Calculated properties

| Compound | Space group | Case | Theory | Remark | Result |
|---|---|---|---|---|---|
| CoCu3Al4 | P4/mmm | (110) surface, 8.2 Å film | r2SCAN | - | electronic density of states near the Fermi level (within about 0.2 eV) 0.276 states/eV per atom; degree of spin polarisation around EF 4.43 %; maximum atom-resolved spin moment 1.261 Bohr magnetons |
| kullerudite (nickel diselenide) | - | - | r2SCAN | - | electronic density of states near the Fermi level (within about 0.2 eV) 0.595 states/eV per atom |
| tetragonal Ti-Co-Al compound Ti5Co4Al | P4/mmm | (110)-oriented surface, slab thickness = 8.1 Å | r2SCAN | doubtful | electronic density of states near the Fermi level (within about 0.2 eV) 0.634 states/eV per atom; degree of spin polarisation around EF 33.54 %; maximum atom-resolved spin moment 1.492 Bohr magnetons |
| trigonal Ni-Cu-Al compound Ni3Cu2Al | P-3m1 | (0001)-oriented surface, slab thickness = 12.3 Å | PBEsol | - | electronic density of states near the Fermi level (within about 0.2 eV) 0.971 states/eV per atom |
| rhombohedral hafnium tantalum vanadium carbide (HfTaVC2) | R3m | (11-20)-oriented surface, slab thickness = 9.3 Å | HSE06 | - | electronic density of states near the Fermi level (within about 0.2 eV) 0.293 states/eV per atom |
| orthorhombic neptunium silicide (NpSi) | Cmcm | (001)-oriented surface, slab thickness = 6.8 Å | r2SCAN | - | electronic density of states near the Fermi level (within about 0.2 eV) 1.931 states/eV per atom |
| tetragonal Ta-W compound TaW6 | I4/mmm | (101)-oriented surface, slab thickness = 9.4 Å | optB86b-vdW | - | electronic density of states near the Fermi level (within about 0.2 eV) 0.895 states/eV per atom |
| hexagonal calcium palladium aluminum germanide (Ca3PdAl3Ge2) | P-62m | (10-10)-oriented surface, slab thickness = 18.0 Å | r2SCAN | - | electronic density of states near the Fermi level (within about 0.2 eV) 0.481 states/eV per atom |
| Te | Pm-3m | (111) surface, 10.9 Å film | r2SCAN+D3(BJ)+SOC | - | electronic density of states near the Fermi level (within about 0.2 eV) 0.423 states/eV per atom |
| monoclinic calcium zinc germanide (Ca3Zn2Ge4) | C2/m | (010)-oriented surface, slab thickness = 6.3 Å | r2SCAN+D3(BJ) | - | electronic density of states near the Fermi level (within about 0.2 eV) 0.479 states/eV per atom |
| TaMoN | R3m | (11-20) surface, 4.4 Å film | r2SCAN+SOC | - | electronic density of states near the Fermi level (within about 0.2 eV) 0.450 states/eV per atom |
| tetragonal La3 N3 Ni2 P2 | I4/mmm | - | HSE06 | - | electronic density of states near the Fermi level (within about 0.2 eV) 0.256 states/eV per atom |
| AlB2-type ZrB2 | P6/mmm | (10-11) surface, 12.9 Å film | r2SCAN+SOC | - | electronic density of states near the Fermi level (within about 0.2 eV) 0.204 states/eV per atom |
| cubic Nb-Mn-Ir-Al compound NbMnIrAl | F-43m | (110)-oriented surface, slab thickness = 10.7 Å | PBEsol | - | electronic density of states near the Fermi level (within about 0.2 eV) 0.571 states/eV per atom; degree of spin polarisation around EF -14.38 %; maximum atom-resolved spin moment 3.191 Bohr magnetons |
| orthorhombic hafnium zirconium nitride (Hf2ZrN) | Cmmm | (100)-oriented surface, slab thickness = 7.2 Å | r2SCAN | - | electronic density of states near the Fermi level (within about 0.2 eV) 0.772 states/eV per atom |
| tetragonal strontium iridium silicide (SrIr2Si2) | I4/mmm | (100)-oriented surface, slab thickness = 8.2 Å | LDA | - | electronic density of states near the Fermi level (within about 0.2 eV) 0.402 states/eV per atom |
| Sc2Au3Ag | P4mm | - | SCAN+rVV10 | - | electronic density of states near the Fermi level (within about 0.2 eV) 0.335 states/eV per atom |
| hexagonal Ti-Co compound TiCo3 | P6_3/mmc | (0001)-oriented surface, slab thickness = 14.4 Å | r2SCAN | doubtful | electronic density of states near the Fermi level (within about 0.2 eV) 0.793 states/eV per atom; degree of spin polarisation around EF -73.54 %; maximum atom-resolved spin moment 1.577 Bohr magnetons |
| cubic Ti-Ni-Cu-Al compound TiNiCuAl | F-43m | (110)-oriented surface, slab thickness = 4.2 Å | r2SCAN | - | electronic density of states near the Fermi level (within about 0.2 eV) 0.573 states/eV per atom |
| Sc3Rh2In3 | P-62m | (10-10) surface, 12.8 Å film | r2SCAN+SOC | doubtful | electronic density of states near the Fermi level (within about 0.2 eV) 0.594 states/eV per atom |
| tetragonal barium palladium phosphide (BaPdP) | I4_1md | - | PBEsol | - | electronic density of states near the Fermi level (within about 0.2 eV) 0.586 states/eV per atom; G_VRH 31.65 GPa; E_VRH 83.50 GPa; elastic stiffness coefficient c11 104.2 GPa; elastic stiffness coefficient c12 58.79 GPa; elastic stiffness coefficient c13 58.31 GPa |
| tetragonal calcium lanthanum telluride (CaLa4Te5) | I4/mmm | (001)-oriented surface, slab thickness = 16.0 Å | r2SCAN | - | electronic density of states near the Fermi level (within about 0.2 eV) 0.464 states/eV per atom |
| TaCuZn2 | - | (110) film, about 8 Å thick, with Au for the outermost Cu | rMS-RPBEl | - | electronic density of states near the Fermi level (within about 0.2 eV) 0.366 states/eV per atom |
| rhombohedral Ba-Au-Cu compound Ba2AuCu | R3m | (11-20)-oriented surface, slab thickness = 6.8 Å | r2SCAN+D4 | - | electronic density of states near the Fermi level (within about 0.2 eV) 0.658 states/eV per atom |